Calculated properties

[r²SCAN] hexagonal CrSi2 [P6222, no. 180], C40-type, sheared along [1-100] on the (11-21) plane, remaining stresses relaxed to zero: true shear stress (at 21% shear strain) = 26.0 GPa, true shear stress (at 24.5% shear strain) = 25.6 GPa, true shear stress (at 28% shear strain) = 21.2 GPa
[RPBE] GaN [F-43m], in shear on (111) along [1-10], other stresses relaxed: true shear stress (at 38.5% shear strain) = 16.4 GPa, true shear stress (at 40.2% shear strain) = 16.1 GPa, true shear stress (at 42% shear strain) = 15.4 GPa
[r²SCAN] tetragonal IrO2 [P42/mnm, no. 136], rutile type, shear system (110)[001], other stress components held at zero: true shear stress (at 21% shear strain) = 22.9 GPa, true shear stress (at 24.5% shear strain) = 26.1 GPa, true shear stress (at 28% shear strain) = 29.0 GPa
[GGA-PBEsol] VN [Fm-3m], in shear on (001) along [110], other stresses relaxed (remark: in r2SCAN the structure is unstable, or nearly so, even before it's strained): true shear stress (at 1.4% shear strain) = 1.99 GPa, true shear stress (at 3.5% shear strain) = 4.82 GPa, true shear stress (at 7% shear strain) = 9.18 GPa, true shear stress (at 10.5% shear strain) = 12.9 GPa, true shear stress (at 14% shear strain) = 15.6 GPa, true shear stress (at 17.5% shear strain) = 17.9 GPa
[RPBE] cubic FeAl [Pm-3m, no. 221], shear plane (110), shear direction [001], remaining stresses zero (remark: past the first instability in r2SCAN): true shear stress (at 17.5% shear strain) = 18.7 GPa, true shear stress (at 21% shear strain) = 19.8 GPa, true shear stress (at 24.5% shear strain) = 20.1 GPa, true shear stress (at 28% shear strain) = 20.0 GPa, true shear stress (at 31.5% shear strain) = 19.5 GPa
[RPBE] cubic BAs [F-43m, no. 216], shear plane (001), shear direction [100], remaining stresses zero: true shear stress (at 1.4% shear strain) = 1.98 GPa, true shear stress (at 3.5% shear strain) = 4.92 GPa, true shear stress (at 7% shear strain) = 9.77 GPa, true shear stress (at 10.5% shear strain) = 14.4 GPa, true shear stress (at 14% shear strain) = 18.7 GPa, true shear stress (at 17.5% shear strain) = 22.3 GPa
[GGA-PBEsol] hexagonal WC [P-6m2, no. 187], WC-type, (10-11)[-12-10] shear, other stress components relaxed: true shear stress (at 1.4% shear strain) = 3.78 GPa, true shear stress (at 3.5% shear strain) = 9.48 GPa, true shear stress (at 7% shear strain) = 18.5 GPa, true shear stress (at 10.5% shear strain) = 26.5 GPa, true shear stress (at 14% shear strain) = 33.2 GPa, true shear stress (at 17.5% shear strain) = 37.6 GPa
[GGA-PBEsol] cubic InAs [F-43m, no. 216], (111)[11-2] shear test under a steady hydrostatic tensile preload of 2 GPa, otherwise free to deform, stress and strain zeroed after preloading: true shear stress (at 1.4% shear strain) = 0.29 GPa, true shear stress (at 3.5% shear strain) = 0.70 GPa, true shear stress (at 7% shear strain) = 1.31 GPa, true shear stress (at 10.5% shear strain) = 1.85 GPa, true shear stress (at 14% shear strain) = 2.30 GPa, true shear stress (at 17.5% shear strain) = 2.67 GPa
[GGA-PBEsol] cubic NbN [Fm-3m, no. 225], shear plane (110), shear direction [001], remaining stresses zero (remark: in r2SCAN the structure is unstable, or nearly so, even before it's strained): true shear stress (at 1.4% shear strain) = 0.98 GPa, true shear stress (at 3.5% shear strain) = 2.66 GPa, true shear stress (at 7% shear strain) = 6.00 GPa, true shear stress (at 10.5% shear strain) = 8.75 GPa, true shear stress (at 14% shear strain) = 10.8 GPa, true shear stress (at 15.8% shear strain) = 11.2 GPa
[RPBE] cubic CaO [Fm-3m, no. 225], shear plane (111), shear direction [11-2], remaining stresses zero: true shear stress (at 1.4% shear strain) = 0.91 GPa, true shear stress (at 3.5% shear strain) = 2.29 GPa, true shear stress (at 7% shear strain) = 4.61 GPa, true shear stress (at 10.5% shear strain) = 6.85 GPa, true shear stress (at 14% shear strain) = 8.93 GPa, true shear stress (at 17.5% shear strain) = 10.8 GPa
[r²SCAN] hexagonal Pd2Si [P-62m, no. 189], Fe2P-type, (11-20)[0001] shear, other stress components relaxed: true shear stress (at 14% shear strain) = 11.5 GPa, true shear stress (at 15.1% shear strain) = 11.8 GPa, true shear stress (at 15.8% shear strain) = 11.8 GPa, true shear stress (at 16.2% shear strain) = 11.5 GPa, true shear stress (at 16.6% shear strain) = 10.7 GPa, true shear stress (at 17.5% shear strain) = 10.0 GPa
[r²SCAN] cubic SiC [F-43m, no. 216], shear plane (001), shear direction [110], remaining stresses zero: true shear stress (at 21% shear strain) = 46.1 GPa, true shear stress (at 24.5% shear strain) = 49.7 GPa, true shear stress (at 28% shear strain) = 50.1 GPa, true shear stress (at 28.5% shear strain) = 50.0 GPa, true shear stress (at 28.9% shear strain) = 49.2 GPa
[GGA-PBEsol] cubic RuSi [Pm-3m, no. 221], shear plane (110), shear direction [1-10], remaining stresses zero: true shear stress (at 1.4% shear strain) = 2.69 GPa, true shear stress (at 3.5% shear strain) = 6.74 GPa, true shear stress (at 7% shear strain) = 13.4 GPa, true shear stress (at 10.5% shear strain) = 18.2 GPa